DFT results

compound	symmetry	system	functional	remark	result
Se1 Te1 W1	P3m1	under biaxial strain of -2.4% in the (0001) plane	HSE06@PBE	-	calculated Eg 0.93 eV
L12 AuAg3	Pm-3m	-	AM05	-	volume 16.5 A^3/atom
rutile niobium dioxide	P42/mnm	-	LDA	-	density of states within about 0.2 eV of the Fermi energy 0.490 states/eV per atom
LiBiO2	P4mm	+1.5% biaxial strain in the (100) plane	vdW-DF2	-	calculated Eg 1.35 eV
Ga2 In1 Sb3	C2221	-	PBE	-	calculated Eg 0.00 eV
Fe1 La2 S6 Zr1	Fm-3m	using the La2FeTiS6 cell parameters	RPBE	doubtful: the gap is so narrow that the bands may be crossed or inverted	calculated direct gap Eg,dir 0.675 eV
C1 N1 Ta2	P-6m2	-	PBE	-	volume 11.3 A^3/atom
Mn8 Y1 Zn3	I41/amd	-	PBE	-	volume 13.3 A^3/atom
As1 Ga3 P2	P3m1	uniaxial [0001] strain of +0.75%	PET-OMat-S (machine-learned potential)	-	softest optical mode frequency at q = 0 (negative if unstable) 61.74 cm^-1
Be3 Hg1 S2 Se2	Pmm2	under biaxial strain of +1% in the (010) plane	r2SCAN	doubtful	orientationally averaged effective hole mass (harmonic average) 0.686 m₀
ZnCdAl	P4mm	-3% uniaxial strain along [110]	PBE	-	density of states within about 0.2 eV of the Fermi energy 0.275 states/eV per atom; average electron speed at the Fermi level 10.32 10⁵ m/s
KSrI3	P4/mbm	-	HSE06@PBE	-	calculated direct gap Eg,dir 4.344 eV
Cd2 K1 O3 Rb1	R-3m	external pressure of 3 GPa	LDA	-	volume 20.9 A^3/atom
N6 W5 Zr1	C2/m	-	PBE	-	formation energy -0.20 eV/atom
BaSrNbPbO6	Pmmm	-	r2SCAN	-	density of states within about 0.2 eV of the Fermi energy 0.053 states/eV per atom
SnTa2CGe2	I-4m2	-	PBEsol	-	volume 21.3 A^3/atom
Co6 Ge5 Si1 Zr1	P-6m2	uniaxial [1-100] strain of +1.5%	PBEsol	-	volume 12.8 A^3/atom
La2 Nb1 O8 Ta1	C2	under biaxial strain of -2.25% in the (100) plane	PBEsol	-	calculated Eg 3.73 eV
Hf1 Nb1 O4	P21/c	-	SevenNet-0 (machine-learned potential)	-	Hill shear modulus 61.51 GPa; E_Hill 167.7 GPa; total energy with respect to the R-3m structure -76.49 meV/atom; VRH Poisson's ratio 0.363; longitudinal sound velocity vl (polycrystalline) 6.216 km/s; transverse sound velocity vt of the polycrystalline aggregate 2.884 km/s
Hf2 Nb1 O8 Zr1	I-42m	-	PBE	doubtful	density of states within about 0.4 eV of the Fermi energy 0.333 states/eV per atom
ordered Sn0.5Si0.5O2	F-43m	-	PBE+rVV10L	-	volume 22.7 A^3/atom
spinel cobalt rhodite	-	under biaxial strain of -0.75% in the (001) plane	PBE	-	calculated Eg 0.39 eV
O6 Sr2 Ti1 Zr1	Fm-3m	-	SevenNet-0 (machine-learned potential)	without LO-TO splitting	highest Γ-point phonon frequency 816 cm^-1
Mo1 N4 Ti1 Zr2	I-4m2	-	PBEsol	-	density of states within about 0.2 eV of the Fermi energy 0.544 states/eV per atom